Computed values

C (space group #227), complex formed by a substitutional N dopant and a substitutional S dopant, charge +2, spin 1/2, about C3v symmetry, nucleus: C with 4 C at 1.52 to 1.55 Å, 2.3 Å from the atom with the most spin, mean of 3 alike by r2SCAN on HSE06 geometries (remark: in a test radical the isotropic part was over 25% off the all-electron value) => carbon-13 contact hyperfine coupling 9.20 MHz, dipolar ¹³C hyperfine coupling constant T (A∥ = a_iso + 2T) 1.53 MHz
4H-SiC, Rh atom occupying a Si lattice site, 4H polytype, charge -2, spin 3/2, on the hexagonal site of Si, about C3v symmetry, nucleus: C with 3 Si at 1.82 Å and 1 Rh at 2.09 Å, 2.09 Å from the atom with the most spin by r2SCAN on HSE06 geometries (remark: in a test radical the isotropic part was over 25% off the all-electron value) => carbon-13 contact hyperfine coupling 10.1 MHz, dipolar ¹³C hyperfine coupling constant T (A∥ = a_iso + 2T) 4.09 MHz